Calculated properties

crystal	symmetry	theory	remark	energy of mixing from Hg3SeTe2 and Cd3SeTe2 in the I-4m2 structure [meV/atom]
orthorhombic Cd3Hg3Se2Te4	C222	HSE06 hybrid DFT	doubtful: it includes the strain energy of another functional's geometry	4.470